Calculated properties

tetragonal Nb5Ru10AlB4 (space group No. 83) | r²SCAN | ΔE_f -0.58 eV atom⁻¹
CoPtGe4 (space group R-3m) | r²SCAN | Drude plasma frequency 4.81 eV | Fermi velocity v_F (rms) 7.96 ×10⁵ m/s | λ × ρ_0 17.7 ×10⁻¹⁶ Ω m² | smallest intraband plasma frequency 4.38 eV | max. plasma freq. 5.01 eV | ρλ along the most favorable axis 16.7 ×10⁻¹⁶ Ω m²
monoclinic FeCoSb4 (space group No. 10) | r²SCAN | bulk resistivity times mean free path along the axis where the product is largest 167 ×10⁻¹⁶ Ω m² | transport spin polarization -9 %
tetragonal Fe6AlGe (space group No. 123) | r²SCAN | Ge 4p orbital occupancy per atom 3.4 | E_F-referenced center of mass of the occupied Ge 4p partial DOS -4.60 eV